Calculated properties

| formula | space group | functional | result |
|---|---|---|---|
| La$_2$RuRh$_3$As$_4$ | P$\bar{4}$m2 | DFT-r2SCAN | lanthanum 5d occupation number per atom 2.2; E$_F$-referenced center of mass of the occupied La 5d partial DOS -2.84 eV; lanthanum 4f occupation number per atom 0.2; E$_F$-referenced center of mass of the occupied La 4f partial DOS -2.02 eV; ruthenium 4d occupation number per atom 7.4; E$_F$-referenced center of mass of the occupied Ru 4d partial DOS -2.46 eV |
| Mg$_2$ZrPd$_3$ | P4/mmm | DFT-r2SCAN | zirconium 4d occupation number per atom 3.0; E$_F$-referenced center of mass of the occupied Zr 4d partial DOS -2.22 eV; palladium 4d occupation number per atom 9.5; E$_F$-referenced center of mass of the occupied Pd 4d partial DOS -3.43 eV |
| Cu$_8$Zn$_2$Ga | Immm | DFT-r2SCAN | gallium 4p occupation number per atom 3.0; E$_F$-referenced center of mass of the occupied Ga 4p partial DOS -4.11 eV |
| PbYPuO6 | P-31c | r²SCAN+U | plutonium 6d occupation number per atom 1.6; band center ε_6d − E$_{VBM}$ of occupied Pu states -3.64 eV; plutonium 5f occupation number per atom 4.7; band center ε_5f − E$_{VBM}$ of occupied Pu states -2.24 eV; oxygen 2p occupation number per atom 4.6; band center ε_2p − E$_{VBM}$ of occupied O states -2.46 eV |
| Mg$_4$CuAu$_5$ | P4/mmm | DFT-r2SCAN | copper 3d occupation number per atom 9.8; E$_F$-referenced center of mass of the occupied Cu 3d partial DOS -2.48 eV; gold 5d occupation number per atom 9.8; E$_F$-referenced center of mass of the occupied Au 5d partial DOS -5.04 eV |
| C$_{10}$H$_8$Cl$_2$N$_2$O$_2$ | Cc | r²SCAN+rVV10 | nitrogen 2p occupation number per atom 3.7; band center ε_2p − E$_{VBM}$ of occupied N states -4.94 eV; chlorine 3p occupation number per atom 5.1; band center ε_3p − E$_{VBM}$ of occupied Cl states -2.29 eV |
| Sm$_2$Co$_3$Ge$_5$ | Ibam | DFT-r2SCAN | germanium 4p occupation number per atom 2.8; E$_F$-referenced center of mass of the occupied Ge 4p partial DOS -3.45 eV |
| LaMg2MnN4 | Pmn21 | DFT-r2SCAN | nitrogen 2p occupation number per atom 4.4; band center ε_2p − E$_{VBM}$ of occupied N states -3.09 eV |
| ScPt$_2$In | P4/mmm | DFT-r2SCAN | indium 5p occupation number per atom 2.2; E$_F$-referenced center of mass of the occupied In 5p partial DOS -4.28 eV |
| C13H16N2O3Pd | P-1 | r²SCAN+rVV10 | nitrogen 2p occupation number per atom 3.6; band center ε_2p − E$_{VBM}$ of occupied N states -5.58 eV; hydrogen 1s occupation number per atom 0.6; band center ε_1s − E$_{VBM}$ of occupied H states -5.78 eV; palladium 4d occupation number per atom 8.7; band center ε_4d − E$_{VBM}$ of occupied Pd states -1.66 eV |
| La$_5$RuAg$_4$ | P4/mmm | DFT-r2SCAN | lanthanum 5d occupation number per atom 2.3; E$_F$-referenced center of mass of the occupied La 5d partial DOS -1.79 eV; lanthanum 4f occupation number per atom 0.2; E$_F$-referenced center of mass of the occupied La 4f partial DOS -1.49 eV; ruthenium 4d occupation number per atom 7.4; E$_F$-referenced center of mass of the occupied Ru 4d partial DOS -1.70 eV |
| CaVAsO$_6$ | P$\bar{3}$1c | DFT-r2SCAN | vanadium 3d occupation number per atom 2.8; band center ε_3d − E$_{VBM}$ of occupied V states -3.15 eV; arsenic 4s occupation number per atom 0.6; band center ε_4s − E$_{VBM}$ of occupied As states -8.52 eV; arsenic 4p occupation number per atom 1.1; band center ε_4p − E$_{VBM}$ of occupied As states -5.02 eV |
| RbNbO(AsO$_4$)Cl | P4/nmm | DFT-r2SCAN | arsenic 4p occupation number per atom 1.1; band center ε_4p − E$_{VBM}$ of occupied As states -5.17 eV; oxygen 2p occupation number per atom 4.9; band center ε_2p − E$_{VBM}$ of occupied O states -2.56 eV; chlorine 3p occupation number per atom 5.7; band center ε_3p − E$_{VBM}$ of occupied Cl states -0.29 eV |
| BaMgGa$_2$Al$_2$ | P$\bar{3}$m1 | DFT-r2SCAN | barium 5p occupation number per atom 5.9; E$_F$-referenced center of mass of the occupied Ba 5p partial DOS -13.62 eV; gallium 4s occupation number per atom 1.2; E$_F$-referenced center of mass of the occupied Ga 4s partial DOS -6.29 eV; gallium 4p occupation number per atom 2.7; E$_F$-referenced center of mass of the occupied Ga 4p partial DOS -2.73 eV |
| Sr$_2$Ag$_3$Zn$_4$Ga | P$\bar{4}$m2 | DFT-r2SCAN | gallium 4p occupation number per atom 3.3; E$_F$-referenced center of mass of the occupied Ga 4p partial DOS -2.35 eV |
| SrLa$_5$In$_3$ | P$\bar{6}$2m | DFT-r2SCAN | lanthanum 5d occupation number per atom 2.2; E$_F$-referenced center of mass of the occupied La 5d partial DOS -1.19 eV; lanthanum 4f occupation number per atom 0.1; E$_F$-referenced center of mass of the occupied La 4f partial DOS -0.74 eV; indium 5s occupation number per atom 1.2; E$_F$-referenced center of mass of the occupied In 5s partial DOS -5.10 eV |
| Cs$_2$WCl$_4$F$_2$ | C2/m | r²SCAN+U+rVV10 | fluorine 2p occupation number per atom 5.6; band center ε_2p − E$_{VBM}$ of occupied F states -4.75 eV |
| Sb$_2$Te$_2$Se | R3m | r²SCAN+rVV10 | antimony 5s occupation number per atom 1.9; band center ε_5s − E$_{VBM}$ of occupied Sb states -8.95 eV; antimony 5p occupation number per atom 2.7; tellurium 5s occupation number per atom 1.9; band center ε_5s − E$_{VBM}$ of occupied Te states -11.28 eV; tellurium 5p occupation number per atom 4.2 |
| Ca$_2$AuAl$_3$ | P6$_3$/mmc | DFT-r2SCAN | gold 5d occupation number per atom 9.6; E$_F$-referenced center of mass of the occupied Au 5d partial DOS -5.53 eV; aluminum 3p occupation number per atom 2.8; E$_F$-referenced center of mass of the occupied Al 3p partial DOS -2.94 eV |
| La$_8$CoAu$_2$ | C2/m | DFT-r2SCAN | gold 5d occupation number per atom 9.4; E$_F$-referenced center of mass of the occupied Au 5d partial DOS -4.92 eV |
| SrSn(PO$_4$)$_2$ | C2/c | DFT-r2SCAN | oxygen 2p occupation number per atom 5.1; band center ε_2p − E$_{VBM}$ of occupied O states -2.63 eV |
| MoMnCo4 | F-43m | DFT-r2SCAN | molybdenum 4d occupation number per atom 5.4; E$_F$-referenced center of mass of the occupied Mo 4d partial DOS -3.01 eV; manganese 3d occupation number per atom 5.6; E$_F$-referenced center of mass of the occupied Mn 3d partial DOS -2.79 eV; cobalt 3d occupation number per atom 7.8; E$_F$-referenced center of mass of the occupied Co 3d partial DOS -3.04 eV |
| TiS$_2$Cl$_2$ | C2/m | r²SCAN+rVV10 | titanium 3d occupation number per atom 2.6; sulfur 3p occupation number per atom 4.2; band center ε_3p − E$_{VBM}$ of occupied S states -3.50 eV; chlorine 3p occupation number per atom 5.4; band center ε_3p − E$_{VBM}$ of occupied Cl states -3.06 eV |
| Rb$_2$K$_2$HgBi$_2$ | R$\bar{3}$m | r²SCAN+rVV10 | bismuth 6s occupation number per atom 1.8; band center ε_6s − E$_{VBM}$ of occupied Bi states -9.78 eV; bismuth 6p occupation number per atom 4.5; band center ε_6p − E$_{VBM}$ of occupied Bi states -0.72 eV |